Simulation summary

Compound & Symmetry & Case & Theory & Ionization potential [eV] \\
\hline
FrNa$_2$SbS$_4$ & I-42m & (100)-oriented surface, film thickness 11.0 Å & HISS & 6.87 \\
Cd$_3$Zn$_2$S$_5$ & C2 & (100)-oriented surface, film thickness 17.9 Å & PBEsol & 6.04 \\
AcLaS$_4$ & - & (010) slab, approximately 8 Å thick, indexed in the ordered unit cell, with Lu on the outermost Ac sites & PBEsol & 4.68 \\
Ga$_2$NP & Pmc2$_1$ & (110)-oriented surface, film thickness 9.1 Å & r2SCAN & 5.54 \\
CaPb2Br6 & - & sheet & WC & 7.01 \\
RbKCaH$_4$ & I4mm & (100)-oriented surface, film thickness 6.6 Å & HSE12s & 4.57 \\
Si & P2$_1$/m & (010)-oriented surface, H-terminated 5.8 Å slab & HLE16 & 6.67 \\
anticotunnite Li$_2$O & - & (001)-oriented surface, film thickness 5.8 Å & rev-vdW-DF2 & 3.85 \\
BaCdBiF & P4/nmm & (100)-oriented surface, film thickness 9.3 Å & GAM & 2.75 \\
Zn$_4$SSe$_2$Te & R3m & (11-20)-oriented surface, film thickness 4.0 Å & r2SCAN+D3(BJ) & 5.96 \\
Cs$_5$CuBi$_2$ & R-3m & (11-20)-oriented surface, film thickness 12.9 Å & HISS+SOC & 1.97 \\
In$_3$Se$_2$S$_2$ & C2/m & (110)-oriented surface, film thickness 14.8 Å & BEEF-vdW & 5.62 \\
orthorhombic perovskite YGaO$_3$ & - & (100)-oriented surface, film thickness 11.1 Å & HSE06 & 7.22 \\
(100) Li2RbF3 surface & I4/mmm, no. 139 & thickness t = 7.7 Å & PBEsol & 6.88 \\
Cd$_4$ZnO$_5$ & R3m & (11-20)-oriented surface, film thickness 3.5 Å & HISS & 6.45 \\
GaAl$_2$N$_3$ & C2/m & (100)-oriented surface, film thickness 12.3 Å & r2SCAN+D3(BJ) & 4.79 \\